Within r²SCAN+rVV10, Mg2HgCdSe4 (I-42m, No. 121) is found to have an rms vibrational amplitude of magnesium in the c direction at 298 K of 0.133 Å, an rms thermal displacement of Mg atoms normal to the c axis at 298 K of 0.133 Å, an rms vibrational amplitude of mercury in the c direction at 298 K of 0.172 Å, an rms thermal displacement of Hg atoms normal to the c axis at 298 K of 0.167 Å, an rms vibrational amplitude of cadmium in the c direction at 298 K of 0.148 Å and an rms thermal displacement of Cd atoms normal to the c axis at 298 K of 0.143 Å.

YIn(PO4)2 (I-4m2) was studied in DFT-r2SCAN, where its rms vibrational amplitude of oxygen in the c direction at 298 K equals 0.073 Å and its rms thermal displacement of O atoms normal to the c axis at 298 K equals 0.090 Å.

Within r²SCAN+rVV10, Ag(C4H4N2)(NO2) (C2/c) is found to have an rms displacement u_rms of Ag along [100] at T = 298 K of 0.169 Å, a b-axis RMS displacement of Ag at 298 K of 0.164 Å, an rms vibrational amplitude of silver in the c direction at 298 K of 0.203 Å, an rms displacement u_rms of C along [100] at T = 298 K of 0.164 Å, a b-axis RMS displacement of C at 298 K of 0.150 Å and an rms vibrational amplitude of carbon in the c direction at 298 K of 0.170 Å.

Within DFT-r2SCAN, ZnInON (Pmc21, No. 26) is found to have an rms displacement u_rms of O along [100] at T = 298 K of 0.081 Å, a b-axis RMS displacement of O at 298 K of 0.084 Å, an rms vibrational amplitude of oxygen in the c direction at 298 K of 0.082 Å, an rms displacement u_rms of N along [100] at T = 298 K of 0.080 Å, a b-axis RMS displacement of N at 298 K of 0.086 Å and an rms vibrational amplitude of nitrogen in the c direction at 298 K of 0.086 Å.